Formula	Space group	Theory	Remark	Energy of mixing from Hg2SiS4 and Hg2SiSe4 in the I-4 structure [meV/atom]
Hg₂SiSe₂S₂	P1	HSE06	doubtful: it includes the strain energy of another functional's geometry	1.161
Hg₂SiSeS₃	P1	HSE06	doubtful: it includes the strain energy of another functional's geometry	1.493